Computed values

DFT (r2SCAN) gives a Zn atom (neighbours O at 1.93, 1.94, 1.98 and 2.02 Å; nearest metal In at 2.93 Å; 3.76 Å from the defect) at an O vacancy (charge +2; the missing O was bonded to 2 In and 2 Zn; nearest metals Zn at 1.6 Å, Zn at 1.9 Å, In at 2.5 Å, In at 2.6 Å and Ga at 3.0 Å) in amorphous InGaZnO4 generated with a cooling rate of 270 K/ps (remark: such values missed their lab check; a learned potential made the glass; includes a lasting rearrangement of the glass) a ⁶⁷Zn quadrupolar coupling constant C_Q of 25.2 MHz and an electric field gradient asymmetry parameter of 0.26.